hybrid DFT (HSE06) predicts that Ag1 Al1 (Pmma, No. 51) (remark: doubtful: it includes the strain energy of another functional's geometry) has an E$_{form}$ of -0.02 eV atom⁻¹.